Calculated properties

Compound; Symmetry; Case; Theory; Remark; Result; observed
AuAs2F12; P-1; Cl substituting for F (site 5 of 6), 1 in 24; r2SCAN+D3(BJ); -; "unit-cell parameter a 5.135 Å; unit-cell edge length b 5.412 Å; cell length c 8.746 Å; average distance from the dopant site to its nearest neighbor 2.244 Å; relative change in volume per atom 8.506 %"; -
Mg₃Zn₅S₅Se₃; Pm; substitutional phosphorus impurity at the selenium site (P(Se)) (site 3 of 3), on 1 of 6 sublattice sites; HSE06; -; computed electronic gap between occupied and empty levels 0.000 eV; -
AgCu4Al3; Pmma; Cd substituting for Ag, 1 in 4; PBEsol; -; density of states N(E) averaged over approximately E_F ± 0.4 eV 0.236 states/eV per atom; -
ZnSe(112̄0); R3m; slab thickness = 4.0 Å; PET-OMat-S+D3(BJ) (machine-learned potential); -; surface energy per unit area 0.45 J m-2; ZnSe (F-43m): surface energy = 0.6 J/m² ((110) face, fracture energy, fracture experiments)
PdSn₅; Fmmm; -; r2SCAN; -; cell length c 13.77 Å; -
α′-Ag₃In; -; substitutional silicon impurity at the indium site (Si(In)), on 1 of 8 sublattice sites; r2SCAN; doubtful; density of states N(E) averaged over approximately E_F ± 0.4 eV 0.313 states/eV per atom; -
Sr₂CaO₃(101̄0); P3̄m1; slab thickness = 6.1 Å; r2SCAN; -; electron affinity χ 1.83 eV; -
Ca4Mg3H14; P31m; neutral Mg vacancy, 63-atom cell; r2SCAN; -; "mean radial displacement of the defect's first coordination shell (positive outward) -0.249 Å; max. displacement of host atoms 1.312 Å"; -
AsNbO₄; P2₁; -; r2SCAN+rVV10; -; "computed max. energy gap near E_F 3.254 eV; computed electronic gap between occupied and empty levels 3.254 eV"; -
CsCuF₃(101); P4/mbm; slab thickness = 6.7 Å; r2SCAN+D3(BJ); -; electron affinity χ 4.97 eV; -
NbMo; Fd3̄m; -; PBEsol; -; "elastic stiffness c44 66.84 GPa; ν_VRH 0.334; polycrystalline P-wave velocity 6.026 km s⁻¹; polycrystalline shear wave velocity 3.011 km s⁻¹; Debye temperature from elastic wave velocities 397.0 K"; Nb0.5Mo0.5 (alloy, bcc, Im-3m): Debye temperature = 380 K (calorimetric)
BaCe₂ZnS₅; I4/mcm; substitutional phosphorus impurity at the sulfur site (P(S)) (4-fold site), on 1 of 20 sublattice sites; PBEsol; -; "computed max. energy gap near E_F 0.323 eV; computed electronic gap between occupied and empty levels 0.000 eV"; -
Mg2Fe3Sn; R-3m; Pb substituting for Mg, 1 in 8; PBEsol+DMFT; -; "largest screened d-shell local moment in the paramagnetic phase 1.820 μB; largest instantaneous d-shell magnetic moment 2.314 μB"; -
MgPtO3; R3c; (11-20) surface, 5.2 Å film; BEEF-vdW; doubtful: the gap is so narrow that the bands may be crossed or inverted; computed direct band gap 0.111 eV; -
W₂MoGe₃Si₃; I4mm; -; PBEsol; -; formation energy -0.29 eV per atom; -
KAuCl₂(100); C2/m; slab thickness = 8.1 Å; HSE06; -; computed direct band gap 5.279 eV; -